formula	functional	remark	result
copper(001) on rhombohedral oxyfluoride-type yttrium oxyfluoride (0001)	r²SCAN+rVV10 with HSE06 band edges	-	Schottky barrier Φ$_n$ 3.07 eV
platinum dioxide (010)/molybdenum diselenide (0001)	r²SCAN+rVV10 with HSE06 band edges	-	E$_v$(PtO$_2$) - E$_v$(MoSe$_2$) -0.94 eV; E$_c$(PtO$_2$) - E$_c$(MoSe$_2$) -0.22 eV
Ti$_2$AlC contact to O-terminated diamond(001)	r²SCAN with HSE06 band edges	this method failed its lab check	Schottky barrier Φ$_n$ 3.62 eV; Schottky barrier Φ$_p$ 1.67 eV
Fd-3m LuIr2(111) on Pnma GeSe(100)	r²SCAN+rVV10 with HSE06 band edges	this method failed a lab check: a barrier's change between two metals on one substrate	Schottky barrier Φ$_n$ 0.19 eV; Schottky barrier Φ$_p$ 1.14 eV
Y$_5$Si$_3$ contact to InAlAs$_2$(001)	r2SCAN	-	interface energy per unit area -0.90 J/m2
amorphous P$_{0.8}$Dy$_{0.2}$O$_{1.67}$N$_{0.42}$/gallium nitride heterojunction	r2SCAN	a learned potential made the glass	insulator density 3.136 g/cc; optical dielectric constant of the insulator 2.495
zirconium dodecaboride contact to silicon(001)	r²SCAN with HSE06 band edges	this method failed its lab check	Schottky barrier Φ$_n$ 0.52 eV; Schottky barrier Φ$_p$ 0.60 eV
cubic lanthanum aluminate (100) covered by tin monoxide (001)	r²SCAN+rVV10	-	work of separation 0.69 J/m2; minimum distance across the interface d$_{min}$ 2.12 Å; interface dipole potential step ΔV 1.36 eV